First-principles data

compound; case; method; remark; harmonic frequency [1/cm]
bare silicon (001) surface with a 2×1 reconstruction; band of the scissor of PH2 bonded to Si (one mode per cell) at the reacting site after the step PH3(g) → PH2* + H* (at the two atoms of one dimer (bare Si and bare Si)), 2.4 nm² surface cell; DFT-PBEsol; the product may have lower forms; 1023